DFT results

PBEsol predicts that HfPd3Te2Se6 in P1 has an E_form of -0.50 eV per atom.
r2SCAN predicts that Cl10KLiSn4 in I422 has an E_form of -1.34 eV per atom.
mBEEF gives AlGeNi in F-43m an E_form of -0.50 eV per atom.
r2SCAN gives GdMoO4 in I4_1/amd (remark: doubtful: it includes the strain energy of another functional's geometry) an E_form of -2.79 eV per atom.
AM05 gives KNbO6Sc2 in R3 (remark: doubtful: it includes the strain energy of another functional's geometry) an E_form of -3.04 eV per atom.
PET-OMat-S+D3(BJ) (machine-learned potential) gives Bi3InS6 in R-3m (R-3m chemical order, 17% hetero-pairs) an E_form of -0.51 eV per atom.
SevenNet-l3i5 (machine-learned potential) gives Cd2SiO4 in Pbam an E_form of -1.63 eV per atom.
WC predicts that CCoSc in P4_2/mmc (FM) (remark: doubtful: it includes the strain energy of another functional's geometry) has an E_form of -0.42 eV per atom.